crystal, symmetry, method, remark, energy of mixing from Au3InBi2 and Au3InSb2 in the Cmcm structure [meV/atom]
Au3InBiSb, "Amm2, no. 38", optB88-vdW, doubtful: it includes the strain energy of another functional's geometry, 1.006